First-principles data

Calculations on the magnesium yttrium hafnium oxide MgY2HfO6 (R3) with DFT-PBEsol yield an average electron effective mass of 0.54 mₑ.